Crystal	Space group	Case	lab value	Functional	Remark	Ionization potential (IP) [eV]
rutile germanium oxide	-	(001) face, thickness t = 5.8 Å	-	HSE06@PBE	-	9.51
InAl3AsBi3	Cm	(010) face, thickness t = 8.9 Å	-	DFT (LDA)	-	4.78
Sb2SeTe2	R3m	2D sheet, 2 ML	-	PBE+D3	doubtful	5.07
wurtzite CdS	P63mc	(11-20) surface, 4.2 Å film	CdS (P63mc): ionisation energy = 7.21 eV	HSE06@PBE	-	6.85
ordered Sn0.5Si0.5O2	Pmn21	(100) face, thickness t = 7.4 Å	-	DFT-r2SCAN	-	6.72
2H-gallium(III) antimonide	-	(11-20) face, thickness t = 10.8 Å	GaSb (F-43m): ionisation energy = 4.71 eV (photothreshold)	DFT-PBE	-	4.55
aluminum trichloride (AlCl3)	-	Ge dopant on an Al site (Ge_Al) in a sheet, 12.5% Ge-doped	-	BLYP	-	6.53
PtSnS2Se2	Pm	2D sheet, 2 ML	-	DFT-HSE06	doubtful	6.56